{"compound": "OH-terminated amorphous Al₂O₃ (7.2 OH nm⁻²)", "system": "band of the Al-O stretch of OH bonded to Al (mixed with the bend of OH bonded to Al; the 2nd highest in wavenumber of 3 such; one mode per cell), cell covering 1.1 square nanometres", "method": "r2SCAN+rVV10", "remark": "not checked against measurements; one small patch, and a learned potential made the glass", "IIR per cell (E ⊥ surface) [km/mol]": 6.6}
{"compound": "Si(100)-(2×1) with the dangling bond of each dimer atom saturated by H", "system": "band of the Mo-N stretch of N bonded to two C and Mo (mixed with the skeletal bend at Mo bonded to three N and Si; symmetric N-C stretch of CH3 bonded to N; one mode per cell) at the reacting site after the step Si-H* + Mo(NtBu)2(NMe2)2 → Si-Mo(NtBu)2(NMe2)* + HNMe2, cell covering 1.2 square nanometres", "method": "DFT-PBEsol", "remark": "not checked against measurements; the product may have lower forms", "IIR per cell (E ⊥ surface) [km/mol]": 0.1}
{"compound": "α-cristobalite SiO₂(101) with a single-silanol density of 4.9 nm⁻²", "system": "band of the bend of OH bonded to Hf (mixed with the torsion of OH bonded to Si; one mode per cell) at the reacting site after the step Hf-O-H* + HfCl4 → Hf-O-HfCl3* + HCl (earlier: HfCl4 binds at O-H and loses Cl as HCl, then H2O replaces the grafted group's Cl with OH, releasing HCl (three times)), cell covering 1.6 square nanometres", "method": "DFT-PBEsol", "remark": "not checked against measurements; the product may have lower forms", "IIR per cell (E ⊥ surface) [km/mol]": 6.7}
{"compound": "bare Ru(0001)", "system": "band of the up-and-down vibration of H bonded to three Ru (mixed with the in-plane vibration of H bonded to three Ru; one mode per cell) at the reacting site after the step BH3 → BH2* + H*, 1.0 nm² cell", "method": "DFT-PBEsol", "remark": "not checked against measurements; the product may have lower forms", "IIR per cell (E ⊥ surface) [km/mol]": 0.0}